DFT results

At the r2SCAN+SOC level, the ZnAuMgBa(11$\bar{2}$0) surface [No. 160] (9.4 Å film) shows a workfunction of 3.08 eV.